Calculated properties

formula & space group & case & theory & remark & energy of substitution [eV] \\
\hline
NbO$_{8}$TaTi$_{2}$ & Cm, monoclinic & point defect Cl$_\text{O}$ (site 1 of 8), sublattice concentration 1/32 & DFT-r2SCAN & doubtful: two programs disagree under PBEsol & 3.11 \\
AgGaMg$_{2}$Te$_{4}$ & I$\bar{4}$2m, tetragonal & point defect Al$_\text{Ga}$, sublattice concentration 1/4 & PET-OMat-S+D3(BJ) (machine-learned potential) & - & -0.31 \\
Cu$_{2}$KNbSe$_{4}$ & Pm, monoclinic & point defect Cd$_\text{Cu}$ (site 2 of 2), sublattice concentration 1/8 & r2SCAN+rVV10 & - & 1.07 \\
AuRh$_{3}$Zn$_{4}$ & Pmmm, orthorhombic & point defect Ag$_\text{Au}$, sublattice concentration 1/4 & DFT-r2SCAN & - & 0.35 \\
ordered In$_{0.5}$Ga$_{0.5}$As & Pmm2, orthorhombic & point defect S$_\text{As}$ (next to 3 Ga and 1 In), sublattice concentration 1/12 & SevenNet-l3i5 (machine-learned potential) & - & -0.25 \\
1T-HfTe2 & P-3m1 & Ir substituting for Hf, 1 in 9 & DFT-HSE06 & doubtful: it includes the strain energy of another functional's geometry & 2.57 \\
GeHfY & P4/nmm, tetragonal & point defect Ti$_\text{Hf}$, sublattice concentration 1/8 & AM05 & doubtful: it includes the strain energy of another functional's geometry & -0.09 \\
Sc5Si3 & P63/mcm & Ba substituting for Sc (8-fold site), 1 in 20 & DFT (LDA) & doubtful: it includes the strain energy of another functional's geometry & 3.34 \\
orthorhombic Al9MoWTi & Fmm2 & Zn atom occupying an Al lattice site (ZnAl) (next to 8 Al, 1 Mo, 1 Ti and 2 W), 1 in every 27 substituted & DFT-r2SCAN & - & -0.08 \\
Al$_{3}$As$_{5}$Ga$_{3}$P & P1, triclinic & point defect Si$_\text{As}$ (site 2 of 5), sublattice concentration 1/10 & PET-OMat-S (machine-learned potential) & - & 1.64 \\
Ca$_{2}$InPd & P4/mmm, tetragonal & point defect Hg$_\text{In}$, sublattice concentration 1/8 & DFT-r2SCAN & - & -0.11 \\
Cu2ZnSnS4 & I-42m & Pd substituting for Zn, 1 in 4 & DFT-PBEsol & - & 1.54 \\